{"formula": "LaTe2", "sg": "Pma2, No. 28", "case": "free carriers (electrons)", "xc": "HSE06 + spin-orbit coupling", "thermoelectric power at 900 K and a carrier density of 1e+20 cm⁻³ [μV K⁻¹]": 36}
{"formula": "Sr3Al3Ge2SbO14", "sg": "P321, No. 150", "case": "Ga_Ge, growth conditions giving the lowest defect formation energy", "xc": "r²SCAN with HSE06 band edges", "remark": "further charges may be stable", "defect formation energy E^f for a mid-gap Fermi level [eV]": 0.55}
{"formula": "HfPt7Ge2", "sg": "I4/mmm", "xc": "r2SCAN", "electric field gradient V_zz at Ge [×10²¹ V/m²]": 0.38}
{"formula": "Na3AuIn2", "sg": "Fd-3m", "xc": "r2SCAN", "electric field gradient V_zz at Au [×10²¹ V/m²]": -18.5, "η_Q(Au)": 0.00}
{"formula": "ScMg2ZrAg2Au2", "sg": "P-4m2, No. 115", "xc": "r2SCAN", "electric field gradient V_zz at Au [×10²¹ V/m²]": -2.57, "η_Q(Au)": 0.48}
{"formula": "hexagonal InGaO3", "sg": "P63/mmc", "case": "Cl on O's site, site 4f at 1/3 2/3 0.09, in the growth that favours it most", "xc": "r²SCAN with HSE06 band edges", "remark": "further charges may be stable", "defect formation energy E^f for a mid-gap Fermi level [eV]": 0.67}
{"formula": "La4Al2O9", "sg": "P21/c, No. 14", "case": "V_La, reduced coordinates (0.17, 0.63, 0.57), position 4e", "xc": "r²SCAN with HSE06 band edges", "remark": "further charges may be stable", "number of unpaired electrons in the +3 charge state": 2}
{"formula": "Mn3Ni9Ga3Al", "sg": "Pm-3m, No. 221", "xc": "r2SCAN", "remark": "elastically unstable", "elastic constant C11 [GPa]": 88.9}
{"formula": "LaMg2AuSn", "sg": "I4mm, No. 107", "case": "197Au Mössbauer spectroscopy", "xc": "r2SCAN", "Au quadrupole splitting [mm/s]": -1.15, "electric field gradient V_zz at Au [×10²¹ V/m²]": -10.8, "η_Q(Au)": 0.00}
{"formula": "Fe2Rh5Cu", "sg": "I4/mmm, No. 139", "xc": "r²SCAN + spin-orbit coupling", "iron orbital moment m_orb for S ∥ c [Bohr magnetons]": 0.055, "orbital moment per Fe atom (M ∥ a) [Bohr magnetons]": 0.061, "orbital moment per Cu atom (M ∥ a) [Bohr magnetons]": 0.008}
{"formula": "MoSe2/GeBi2Te4 vdW heterojunction", "xc": "HSE06 with a spin-orbit shift", "calculated E_g(GeBi2Te4) [eV]": 0.532, "calculated E_g(MoSe2) [eV]": 1.795}
{"formula": "Th2Hg", "sg": "I4/mcm, No. 140", "xc": "r2SCAN", "electric field gradient V_zz at Hg [×10²¹ V/m²]": 20.4, "η_Q(Hg)": 0.00}
{"formula": "TaNb14Ir", "sg": "Cmmm, No. 65", "case": "193Ir Mössbauer spectroscopy", "xc": "r2SCAN", "Ir quadrupole splitting [mm/s]": 0.48, "electric field gradient V_zz at Ir [×10²¹ V/m²]": 2.90, "η_Q(Ir)": 0.62}
{"formula": "stannite Ag2CdGeSe4", "sg": "I-42m", "case": "N on Se's site", "xc": "HSE06", "acceptor level (0/−) above E_v [eV]": 0.27, "acceptor level (0/−) below E_c [eV]": 0.61}
{"formula": "I41md TaAs(001) on Pca21 HfO2(100)", "xc": "r²SCAN+rVV10", "remark": "this method failed a lab check: work of separation", "W_sep [J m⁻²]": 1.60}
{"formula": "NiCrSe4", "sg": "C2/m, No. 12", "xc": "r²SCAN + spin-orbit coupling", "MAE per unit volume [MJ/m³]": 0.93, "anisotropy energy E_ani [meV per magnetic atom]": 0.68}
{"formula": "Rb3MnBr5", "sg": "I4/mcm, No. 140", "xc": "r²SCAN + spin-orbit coupling", "manganese orbital moment m_orb for S ∥ c [Bohr magnetons]": 0.012, "orbital moment per Mn atom (M ∥ a) [Bohr magnetons]": 0.014}
{"formula": "TiSb on InAlP2(110)", "xc": "r²SCAN with HSE06 band edges", "remark": "this method failed its lab check", "Φ_Bn [eV]": 0.83, "Φ_Bp [eV]": 1.40}
{"formula": "TlPt2Se3", "sg": "P-3m1, No. 164", "case": "I_Se", "xc": "HSE06", "donor level (+/0) above E_v [eV]": 0.70, "donor level (+/0) below E_c [eV]": 0.29}
{"formula": "CaPt4Sn", "sg": "F-43m, No. 216", "xc": "r2SCAN", "electric field gradient V_zz at Pt [×10²¹ V/m²]": -29.3, "η_Q(Pt)": 0.00}
{"formula": "Ni3Pt", "sg": "Pmm2, No. 25", "xc": "r²SCAN + spin-orbit coupling", "platinum orbital moment m_orb for S ∥ c [Bohr magnetons]": 0.088, "μ_orb of Pt (spins ∥ b) [Bohr magnetons]": 0.086}
{"formula": "YZn3Mn4O12", "sg": "Im-3, No. 204", "xc": "r2SCAN", "Curie point T_c [K]": 171, "T_MFA [K]": 192, "Weiss temperature [K]": 192, "total magnon bandwidth W_mag [meV]": 41, "spin wave stiffness D [meV Å²]": 167, "magnetic exchange stiffness (A_ex) [pJ/m]": 4.4}
{"formula": "K2Tl2IrO6", "sg": "C2/m, No. 12", "case": "193Ir Mössbauer spectroscopy", "xc": "r2SCAN", "Ir quadrupole splitting [mm/s]": 1.91, "electric field gradient V_zz at Ir [×10²¹ V/m²]": 12.3, "η_Q(Ir)": 0.16}
{"formula": "CsHgCdF6", "sg": "C2/m, No. 12", "xc": "r2SCAN", "magnitude of e²qQ/h at the Hg site [MHz]": 106, "highest nuclear quadrupole resonance frequency of mercury [MHz]": 56.1}